First-principles data

Within PBEsol ΔSCF on r2SCAN+rVV10 geometries, a surface Co atom (bonded to 7 Si, and to Br of the adsorbate; 0.5 Å below the adsorbate-free surface's top heavy atom; one of 2 alike) beside intact adsorbed TiBr4 on clean Si-Co-Si trilayer-terminated CoSi2(111) (areal coverage of 0.91 per square nanometer) (remark: its lab check passed, but had no case like this; partly dissociated, with a bond stretched by over 18%; at best metastable, as a reacted form is lower) is found to have a XPS chemical shift of Co 2p3/2 from the substrate component of -0.31 eV.
A surface Co atom (bonded to 9 Co, and to Cl of the adsorbate; 0.1 Å above the adsorbate-free surface's top heavy atom; one of 6 alike) beside the adsorbed product of the step SiH2Cl* → SiH2* + Cl* (earlier: SiH2Cl2 dissociates at its bond to Cl) on adsorbate-free Co (0001) facet (areal coverage of 1.19 per square nanometer) was studied in PBEsol ΔSCF on r2SCAN+rVV10 geometries (remark: its lab check passed, but had no case like this; the product may have lower forms; about the mean of a spin-split line), where its XPS chemical shift of Co 2p3/2 from the substrate component equals -0.18 eV.